Computed values

According to r²SCAN ΔSCF on r²SCAN+rVV10 geometries, an F atom (bonded to Si of the surface) of reacted CH2F2 (split into CH2F (on Si) and F (on Si)) on bare NiSi(010), in the setting Pnma, whose b is the shortest axis (coverage 0.89 per nm²) (remark: its lab check passed, but had no case like this; the thin slab distorts; the surface is metastable, as it has a lower form; other products may be lower) has a core-level F 1s binding energy (from the Fermi level, calibrated to one measured line) of 685.11 eV. According to r²SCAN ΔSCF on r²SCAN+rVV10 geometries, an F atom (in C2H5F4W; bonded to W) of the adsorbed product of the step O-WF5* + BEt3 → O-WEtF4* + BEt2F (earlier: WF6 binds at O-H and loses F as HF) on silanol-terminated SiO2 (α-cristobalite, (101) face) with 4.9 single ≡Si–OH sites per nm² (adsorption density 0.61 nm⁻²) (remark: its lab check passed, but had no case like this; the product may have lower forms; less sure, as electrons probably drifted into a level that the hole pulls down) has a core-level F 1s binding energy (from the vacuum level of the adsorbate-free surface, calibrated to one measured line) of 691.96 eV. According to PBEsol ΔSCF on r²SCAN+rVV10 geometries, an F atom (bonded to 2 Mo of the surface) of the adsorbed product of the step WF5* → WF4* + F* (earlier: WF6 dissociates at its bond to F) on adsorbate-free Mo(110) (adsorption density 0.89 nm⁻²) (remark: its lab check passed, but had no case like this; the product may have lower forms) has a core-level F 1s binding energy (from the Fermi level, calibrated to one measured line) of 684.24 eV. According to r²SCAN ΔSCF on r²SCAN+rVV10 geometries, a surface F atom (bonded to Si, and to Al of the adsorbate; level with the adsorbate-free surface's top heavy atom) beside reacted AlCl3 (split into AlCl2F (with F from the slab, on F) and Cl (on Si)) on (2×1)-reconstructed Si(100) surface with each dimer atom capped by one F (adsorption density 0.85 nm⁻²) (remark: its lab check passed, but had no case like this; other products may be lower) has a core-level F 1s binding energy (from the vacuum level of the adsorbate-free surface, calibrated to one measured line) of 693.22 eV. At the PBEsol ΔSCF on r²SCAN+rVV10 geometries level, an F atom (bonded to C, and to Hf of the surface) of intact adsorbed hexafluoroacetylacetone (enol) on HfO2(-111) (monoclinic, clean surface) (adsorption density 0.76 nm⁻²) (remark: its lab check passed, but had no case like this; at best metastable, as a reacted form is lower) shows a core-level F 1s binding energy (from the vacuum level of the adsorbate-free surface, calibrated to one measured line) of 692.86 eV. According to HSE06 ΔSCF on r²SCAN+rVV10 geometries, an F atom (bonded to Ta, and to Al of the surface) of intact adsorbed TaF5 on amorphous Al2O3 with 7.2 OH per nm² (coverage 0.90 per nm²) (remark: its lab check passed, but had no case like this; one small patch, and a learned potential made the glass; the surface is metastable, as it has a lower form; a bond of the surface opens) has a core-level F 1s binding energy (from the vacuum level of the adsorbate-free surface, calibrated to one measured line) of 690.19 eV. At the r²SCAN ΔSCF on r²SCAN+rVV10 geometries level, an F atom (bonded to 3 Ru of the surface) of reacted XeF2 (split into Xe (with no bond to the surface), F (on Ru) and HF (with H from the slab, with no bond to the surface)) on Ru(0001) fully covered with fcc-site H (adsorption density 0.99 nm⁻²) (remark: its lab check passed, but had no case like this; other products may be lower) shows a core-level F 1s binding energy (from the Fermi level, calibrated to one measured line) of 682.95 eV. According to r²SCAN ΔSCF on r²SCAN+rVV10 geometries, an F atom (bonded to Si; one of 2 alike) of intact adsorbed SiF4 on bare (001) surface of C54-TiSi2 (adsorption density 0.64 nm⁻²) (remark: its lab check passed, but had no case like this; the thin slab distorts; the surface is metastable, as it has a lower form; a bond of the surface opens) has a core-level F 1s binding energy (from the Fermi level, calibrated to one measured line) of 686.51 eV. At the PBEsol ΔSCF on r²SCAN+rVV10 geometries level, an F atom (bonded to 2 Al of the surface) of reacted hexafluorobutadiene (split into 2 × F (on Al) and C4F4 (on Al and Ni)) on bare NiAl(110) (coverage 1.08 per nm²) (remark: its lab check passed, but had no case like this; other products may be lower) shows a core-level F 1s binding energy (from the Fermi level, calibrated to one measured line) of 684.96 eV. At the PBEsol ΔSCF on r²SCAN+rVV10 geometries level, an F atom (bonded to Ti of the surface) of reacted hexafluoroacetylacetone (enol) (split into C5H2F5O2 (on Ti) and F (on Ti)) on bare TiN(100) (coverage 0.86 per nm²) (remark: its lab check passed, but had no case like this; other products may be lower) shows a core-level F 1s binding energy (from the Fermi level, calibrated to one measured line) of 683.88 eV. According to PBEsol ΔSCF on r²SCAN+rVV10 geometries, an F atom (in C2H6FSi; bonded to Si, and to Ru of the surface) of reacted SiMe3F (split into C2H6FSi (on Ru) and CH3 (on Ru)) on bare RuAl(110) (coverage 1.00 per nm²) (remark: its lab check passed, but had no case like this; other products may be lower) has a core-level F 1s binding energy (from the Fermi level, calibrated to one measured line) of 685.14 eV. At the r²SCAN ΔSCF on r²SCAN+rVV10 geometries level, an F atom (bonded to W, and to Si of the surface) of intact adsorbed WF6 on a-Si3N4 with 4.3 NH2/nm² and 4.3 NH/nm² (adsorption density 0.86 nm⁻²) (remark: its lab check passed, but had no case like this; one small patch, and a learned potential made the glass; the surface is metastable, as it has a lower form; partly dissociated, with a bond stretched by over 18%) shows a core-level F 1s binding energy (from the vacuum level of the adsorbate-free surface, calibrated to one measured line) of 689.26 eV. According to PBEsol ΔSCF on r²SCAN+rVV10 geometries, an F atom (bonded to Zn and Ga of the surface) of reacted NF3 (split into FNO (with O from the slab, with no bond to the surface), F (on Ga and Zn) and F (on Ga)) on amorphous InGaZnO4 with a surface OH density of 6.9 nm⁻² (adsorption density 0.86 nm⁻²) (remark: its lab check passed, but had no case like this; one small patch, and a learned potential made the glass; the surface is metastable, as it has a lower form; other products may be lower) has a core-level F 1s binding energy (from the vacuum level of the adsorbate-free surface, calibrated to one measured line) of 689.80 eV. At the PBEsol ΔSCF on r²SCAN+rVV10 geometries level, an F atom (bonded to C; one of 6 alike) of intact adsorbed hexafluoroacetylacetone (enol) on hydroxylated m-ZrO2(-111) at a bridging OH coverage of 4.5 nm⁻² (adsorption density 0.75 nm⁻²) (remark: its lab check passed, but had no case like this; at best metastable, as a reacted form is lower; a bond of the surface opens) shows a core-level F 1s binding energy (from the vacuum level of the adsorbate-free surface, calibrated to one measured line) of 692.76 eV. According to RPBE ΔSCF on r²SCAN+rVV10 geometries, an F atom (bonded to B, and to Ir of the surface) of intact adsorbed BF3 on Ir(111)-(2×2) with 0.25 ML of O in fcc sites (adsorption density 0.98 nm⁻²) (remark: its lab check passed, but had no case like this; a bond of the surface opens) has a core-level F 1s binding energy (from the Fermi level, calibrated to one measured line) of 684.34 eV. At the r²SCAN ΔSCF on HSE06 geometries level, an added F atom (bonded to 1 Al at 1.73 Å and 1 In at 2.30 Å with an angle of 117°; 2.3 Å into the amorphous Al2O3 from the interface) at an O vacancy with added F (charge +1; 2.3 Å into the amorphous Al2O3 from the interface) in a stack of a-Al2O3 on a-InGaZnO4 (remark: atoms' shifts narrowly missed their lab check; one small model of the interface) shows a core-level F 1s binding energy (from the valence band maximum of amorphous InGaZnO4, calibrated to one measured line) of 684.16 eV.